First-principles data

According to LC-ωPBE, a near-interface As dangling bond back-bonded to one Al, one Ga and one In in Al2O3/As-terminated In0.5Ga0.5As(001) (1.1 Å into the In0.5Ga0.5As from interface 1, the upper As-terminated (001) face of In0.5Ga0.5As against Al2O3, total charge 0, reaction: among the atoms of As• + NH3, a step that breaks As-As and N-H and forms As-H and As-N) (remark: one path at one site in one model; an end point may not be fully relaxed; not checked against measurements) has an E_IS relative to neutral DB + NH3(g) of -0.55 eV and a final-state energy on the reaction path, measured from the unreacted neutral dangling bond and isolated NH3 of 0.08 eV.